Computed values

α-cristobalite SiO<sub>2</sub>(101) slab with 4.9 Si-H terminations per nm² of surface, butanethiol adsorbed, 1.63 nm² cell / transition-state theory on optB88-vdW//r²SCAN+rVV10 (remark: not checked against measurements) / log10 of the rate constant of molecular desorption in s⁻¹ (150 °C): 11.3 / log10 of the rate constant of molecular desorption in s⁻¹ (250 °C): 12.3 / log10 of the rate constant of molecular desorption in s⁻¹ (350 °C): 13.0